Calculated properties

interstitial N in the Σ5 (210)[001] symmetric tilt GB of the L1_2 phase Al$_{3}$Sc, Γ = 1/1.12 atoms/nm² / DFT-PBEsol (remark: not checked against measurements) / segregation energy at the most stable site, relative to an interstitial site in bulk Al$_{3}$Sc (negative = favourable): -0.64 eV